Simulation summary

Q: What does r2SCAN+rVV10 give for bulk wz-GaN (fully relaxed cell) (remark: not checked against measurements)?
A: The spontaneous polarization normal to (0001) (counted from the layered hexagonal structure) is 133.9 μC/cm².

Q: What does r2SCAN+rVV10 give for bulk wz-Al₀.₆₇Sc₀.₃₃N (ordered alloy with zigzag chains of the rarer cation, stress-free) (remark: not checked against measurements)?
A: The spontaneous polarization normal to (0001) (counted from the layered hexagonal structure) is 106.3 μC/cm².